Calculated properties

rhombohedral YIn3N4 in No. 166, using the YSc3N4 cell parameters
functional: MACE-MPA-0 (machine-learned potential)
lowest q = 0 optical phonon frequency ν_opt (minus sign if imaginary): 89.74 cm⁻¹

hexagonal Hf6WGa2 in No. 189
functional: PET-OMat-S (machine-learned potential)
lowest q = 0 optical phonon frequency ν_opt (minus sign if imaginary): 54.52 cm⁻¹

rhombohedral ZnFeC2O6 in No. 148
functional: PET-OMat-S (machine-learned potential)
lowest q = 0 optical phonon frequency ν_opt (minus sign if imaginary): 161.2 cm⁻¹

Cd2GeSiO6 in R3, +2.4% uniaxial strain along [0001]
functional: r2SCAN meta-GGA
lowest q = 0 optical phonon frequency ν_opt (minus sign if imaginary): 111.0 cm⁻¹
orientationally averaged electronic relative permittivity εr,∞: 4.037
directionally averaged long-wavelength refractive index: 2.009
optical birefringence (extraordinary minus ordinary): 0.083

monoclinic ordered W0.5Mo0.5Si2 in No. 3
functional: DFT (PBEsol)
lowest q = 0 optical phonon frequency ν_opt (minus sign if imaginary): 127.1 cm⁻¹

rhombohedral Lu2GaAlO6 in No. 146
functional: MACE-MPA-0 (machine-learned potential)
lowest q = 0 optical phonon frequency ν_opt (minus sign if imaginary): 125.1 cm⁻¹

B2 IrAl in Pm-3m, -1% uniaxial strain along [111]
functional: DFT-LDA
lowest q = 0 optical phonon frequency ν_opt (minus sign if imaginary): 292.0 cm⁻¹

tetragonal KInHf2O6 in No. 123
functional: SevenNet-0 (machine-learned potential)
lowest q = 0 optical phonon frequency ν_opt (minus sign if imaginary): -151.4 cm⁻¹

tetragonal PbCaZr2O6 in No. 123
functional: DFT-LDA
lowest q = 0 optical phonon frequency ν_opt (minus sign if imaginary): -173.6 cm⁻¹

orthorhombic MoAg in No. 65
functional: MACE-MPA-0 (machine-learned potential)
lowest q = 0 optical phonon frequency ν_opt (minus sign if imaginary): 81.35 cm⁻¹

half-Heusler TaFeSb in F-43m
functional: r2SCAN meta-GGA
lowest q = 0 optical phonon frequency ν_opt (minus sign if imaginary): 181.9 cm⁻¹

tetragonal Hf2Si2SeS in No. 99, +1% axial strain in the [001] direction
functional: DFT (PBE)
lowest q = 0 optical phonon frequency ν_opt (minus sign if imaginary): 93.19 cm⁻¹

tetragonal ordered Sc0.5Al0.5N in No. 123
functional: DFT (PBE)
lowest q = 0 optical phonon frequency ν_opt (minus sign if imaginary): 152.3 cm⁻¹

tetragonal ordered BaSe0.5S0.5 in No. 123, biaxial ε∥ = +3.6%, (001) plane
functional: MACE-MPA-0+D3(BJ) (machine-learned potential)
lowest q = 0 optical phonon frequency ν_opt (minus sign if imaginary): 53.10 cm⁻¹

ScAlSi2O7 in C2
functional: DFT (PBE)
lowest q = 0 optical phonon frequency ν_opt (minus sign if imaginary): 110.0 cm⁻¹

BiTeI, free-standing 2D crystal, +1% in-plane biaxial strain
functional: DFT (PBEsol)
lowest q = 0 optical phonon frequency ν_opt (minus sign if imaginary): 65.96 cm⁻¹